## Au₂Ga₂HfSc [P-6m2, hexagonal]
r2SCAN results
Sc 3d projected DOS at the Fermi level (states/eV per Sc atom): 1.01
Hf 5d projected DOS at the Fermi level (states/eV per Hf atom): 0.89
Au 5d projected DOS at the Fermi level (states/eV per Au atom): 0.085
Ga 4s projected DOS at the Fermi level (states/eV per Ga atom): 0.028
Ga 4p projected DOS at the Fermi level (states/eV per Ga atom): 0.22

## CrFe₄ [Fmmm, orthorhombic]
r2SCAN results
interband ε2 at 0.5 eV: 60
interband ε2 at 0.75 eV: 54
interband ε2 at 1 eV: 42
interband ε2 at 1.25 eV: 36
interband ε2 at 1.5 eV: 29
interband ε2 at 2 eV: 24

## CLa₃O₂ [Immm, orthorhombic]
r2SCAN results
wavelength of the reflectance dip: 400 nm
reflectance at the dip minimum: 16 %

## YAu2Al [P63/mmc]
r2SCAN results
ratio of absorption cross-section to particle volume for a small sphere suspended in water at wavelengths of 400 to 700 nm: 21 μm²/μm³
ratio of absorption cross-section to particle volume for a small sphere suspended in water at wavelengths of 700 to 1350 nm: 6.7 μm²/μm³

## AlF₂Na₅O₈P₂ [P-3, trigonal]
r2SCAN results
compression modulus: 75 GPa

## BrInPbS₂ [P2₁/m, monoclinic]
r2SCAN+rVV10 results
conduction-band mass along the layers: 0.38 mₑ
conduction-band density-of-states effective mass: 0.81 mₑ
effective density of states in the conduction band at 300 K: 1.8e+19 per cm³
energy separation between the two lowest conduction bands: 0.61 eV
hole effective mass: 0.63 mₑ
in-plane mh*: 0.42 mₑ

## Cs₂F₆NaNi [C2/m, monoclinic]
r2SCAN+U results
hole effective mass along the b axis: 40 mₑ

## CdFeO₁₂P₃Ti [R3c, rhombohedral]
r2SCAN+U results
NN P–O separation: 1.51 Å
NN Ti–O separation: 1.88 Å
NN Fe–O separation: 1.92 Å
NN Cd–O separation: 2.31 Å

## BaMg₄Y [F-43m, cubic]
r2SCAN results
unscreened intraband plasma energy: 3.26 eV
lowest bulk plasmon energy: 9.85 eV
negative of the ratio of the real to the imaginary part of the permittivity at 633 nm: 0.65
total solar absorptance of an opaque surface: 35 %
VLT (10 nm film): 41 %
average interband ε₂ between 800 and 2500 nm: 45

## BaO₂Rb₂ [P-3m1, trigonal]
r2SCAN+rVV10 results
energy separation between the two highest valence bands: 0.07 eV

## Cu₂Ge₂Zr [I4/mmm, tetragonal]
r2SCAN results
Re εr at 633 nm wavelength: -1.8
dielectric loss factor ε″ at 633 nm wavelength: 21

## Sr2PdCuAs2 [P-6m2]
r2SCAN results
ΔHf: -1.02 eV atom⁻¹